Calculated properties

* GaPN2O in Cm, (010) surface, 13.2 Å film: DFT-PBEsol avg. NN distance rNN 1.642 Å, distance between the top and bottom atomic planes of the slab 13.52 Å, shortest interatomic distance 1.530 Å